Within HSE06 ΔSCF on r²SCAN geometries, a Zn atom (neighbours O at 1.92, 1.93, 1.94 and 2.05 Å; nearest metal Ga at 2.97 Å) in amorphous Ga-Zn-O with Ga:Zn = 2:1 (defect-free quenched configuration #8) (remark: not checked against measurements; a learned potential made the glass) is found to have a Zn 2p XPS binding energy shift vs. the mean over Zn atoms in the defect-free film of -0.14 eV.

a near-interface C vacancy at nitrided SiO2 on the polar faces of 4H-SiC (0.8 Å into the 4H-SiC from interface 2, the C face, (000-1), of 4H-SiC against nitrided SiO2, at a site bonded to 1 O + 3 Si) was studied in DFT-HSE06 (remark: one site in one model; a metastable level; this method missed its lab check), where its ε(+1/0) − E_VBM, 4H-SiC equals 0.75 eV, its +1/0 ionization level below the CBM of 4H-SiC equals 2.38 eV, its ε(+1/0) − E_VBM, a-SiO2 equals 3.03 eV and its E_c − E(+1/0), amorphous SiO2 equals 4.45 eV.

An O atom (bonded to 2 Ga and 1 Zn; 3.87 Å from the defect) at interstitial H (charge +1; as a hydroxyl; nearest metals Zn at 2.5 Å, Ga at 2.5 Å, Zn at 2.5 Å, Zn at 2.6 Å and Ga at 2.8 Å) in amorphous Ga-Zn oxide (Ga:Zn = 1:1) was studied in HSE06 on r²SCAN geometries (remark: such values missed their lab check; a learned potential made the glass; includes a lasting rearrangement of the glass), where its NQCC C_Q for ¹⁷O equals 4.15 MHz.

Ni_i-Ga_Si in elemental silicon-I (charge 0, spin 1/2, about Cs symmetry, nucleus: Ni with 5 Si at 2.31 to 2.36 Å and 1 Ga at 2.37 Å, part of the defect and with the most spin) was studied in DFT-HSE06 (remark: transition-metal guests' couplings missed their lab check; the orbital term is left out, and may be large), where its dipolar hyperfine parameter T for ⁶¹Ni (A_∥ = A_iso + 2T) equals 46.9 MHz.

Within rev-vdW-DF2, nitrogen adatom on CO-precovered ruthenium (0001) (9.8 × 10¹⁴ CO per cm²) (surface cell area 1.02 nm²) is found to have a Bader charge on the adsorbate (net) of -0.82 e, an adsorption-induced work function change of -0.08 eV and a top harmonic vibrational frequency of the adsorbed species of 536 cm^-1.

N on O's site near the interface of amorphous HfO2 on amorphous InGaZn4O7 (6.7 Å into the amorphous InGaZn4O7 from interface 1) was studied in HISS (remark: one site in one model; a metastable level in HSE06; the glass itself may hold the carrier; includes a wider rearrangement of the stack; an unsure charge correction; its depth differs with its charge; the same calculation in HSE06 missed its lab check), where its ε(+5/+4) − E_VBM, a-InGaZn4O7 equals 2.43 eV.

Within transition-state theory on HSE06-D3(BJ)//r²SCAN+rVV10, the etch step (*N)2SiF2 + HCl(g) → (*N)SiClF2 + *NH (HCl breaking the Si-N back bond; once the site has reacted with 1 HF; the site also has a dative bond to *NH2) on β-Si3N4(0001) with 6.0 F and 6.0 NH per nm² (1.50 nm² cell) (remark: r2SCAN+rVV10 missed its lab check on barriers) is found to have a log10(r/s⁻¹) for barrier crossing per vacant site from the gas at 1 Torr and 25 °C of -31.1, a log10(r/s⁻¹) for barrier crossing per vacant site from the gas at 1 Torr and 250 °C of -17.0, a log10(r/s⁻¹) for barrier crossing per vacant site from the gas at 1 Torr and 600 °C of -9.4, a log₁₀ of the surface reaction rate constant k (s⁻¹) from the adsorbed state at 25 °C of -26.9, a log₁₀ of the surface reaction rate constant k (s⁻¹) from the adsorbed state at 250 °C of -10.6 and a log₁₀ of the surface reaction rate constant k (s⁻¹) from the adsorbed state at 600 °C of -2.0.

Within ωB97X-D3(BJ), the prereaction complex for gas-phase formation of Hf(NH2)3Cl and HCl from Hf(NH2)2Cl2 and NH3 by protonolysis (multiplicity: singlet) is found to have a relative entropy at 298 K and 1 bar (vs. separated reactants) of -146.1 J/(mol K) and a total Hirshfeld charge of the reactant 1 fragment of -0.24 e.

an N vacancy near the interface of SiO2 on Si3N4 (model 2) (4.9 Å into the amorphous Si3N4 from interface 2, at a site bonded to 3 Si) was studied in HISS (remark: one site in one model; the same calculation in HSE06 missed its lab check), where its ε(+1/-1) − E_VBM, a-Si3N4 equals 2.89 eV.

the aqueous conversion of [Ca(C10H12N2O8)(H2O)2]²⁻ (dodecahedral, singlet, ligand bound by 2 amine N and 4 carboxyl O) to [Ca(C10H12N2O8)(H2O)]²⁻ (pentagonal bipyramidal, singlet, ligand bound by 2 amine N and 4 carboxyl O) (balanced by liquid water; ligand, in any protonation state: ethylenediaminetetraacetate) was studied in ωB97M-V/SMD//B3LYP-D4 with no outer waters (remark: not checked against measurements), where its standard Gibbs energy difference (products − reactants) at 25 °C equals 0.7 kJ/mol.

Within DFT-HSE06, F_i-Ge_Ga in alpha-gallium mononitride (charge +1, spin 1/2, about C1 symmetry, nucleus: Ga with 4 N at 1.95 to 1.97 Å, 2.65 Å from the atom with the most spin) (remark: this charge is never the stable one; the isotropic part lacks core polarization) is found to have an A_iso(⁶⁹Ga) of -34.1 MHz and a dipolar hyperfine coupling T(⁶⁹Ga) (A∥ = A_iso + 2T) of 0.88 MHz.

Within DFT-PBEsol, Zr at the Σ13 (510) symmetric tilt grain boundary about [001] in fcc Cu (solute coverage of one atom per 0.98 nm²) (remark: only its sign in r2SCAN was checked against measurements) is found to have a Rice-Wang ΔW_sep per solute, most favorable free-surface site on either side of the fracture (< 0 embrittling) of 1.31 eV.

An O atom (bonded to 3 Ga; to 3 Ga and 1 Zn without the defect; 2.86 Å from the defect) at an O vacancy holding one H (charge +1; as H on metal; the missing O was bonded to 3 Ga; nearest metals Ga at 1.8 Å, Ga at 1.8 Å, Ga at 2.0 Å, Zn at 2.9 Å and Ga at 3.0 Å) in amorphous Ga-Zn-O with Ga:Zn = 5:1 was studied in HSE06 on r²SCAN geometries (remark: such values missed their lab check; a learned potential made the glass), where its NQCC C_Q for ¹⁷O equals 4.93 MHz.

the reaction CO2* → CO* + O* on Si/Ti-terminated Ti5Si3(0001) was studied in RPBE//rev-vdW-DF2 (remark: not checked against measurements; the program warned about an electronic state; an adsorbed atom has sunk below the surface), where its energy of reaction with all species adsorbed separately equals -2.23 eV.

An O atom (neighbours Ga at 1.87 Å (which has 4 O), Ga at 1.95 Å (6 O), In at 2.07 Å (5 O)) in a-InGaZnO4 obtained at a quenching rate of 3 K ps⁻¹ (pristine, quenched model 5, 1 eV broadening, energies calibrated against the measured ZnO peak) was studied in r²SCAN with half a core hole (remark: not checked against measurements; a learned potential made the glass), where its O K-edge σ_abs at peak 1 of 5 equals 1.05 Mb, its O K-edge XAS peak cross-section (peak 2 of 5) equals 1.08 Mb, its O K-edge XANES peak cross-section (peak 3 of 5) equals 0.90 Mb, its O K-edge NEXAFS peak height (absolute cross section, 4th of 5 peaks) equals 0.90 Mb and its O K-edge NEXAFS peak height (absolute cross section, 5th of 5 peaks) equals 0.40 Mb.

the reaction RhF6* → RhF5* + F* on Rh(111) precovered with 7.9 CO per nm² (1.01 nm² cell) was studied in rev-vdW-DF2 (remark: this method missed its lab check on clean surfaces' barriers; it binds differently on the clean surface), where its E_TS(covered) − E_TS(clean), both relative to the gas phase equals 1.43 eV.